First-principles data

| Formula | Space group | System | Functional | Elastic strain energy [meV per atom] | Tangential stress [GPa] |
|---|---|---|---|---|---|
| rutile germanium dioxide | No. 136 | +2.25% shear strain between [100] and [001] | rigid-ion Morse (force field) | 2.509 | 3.798 |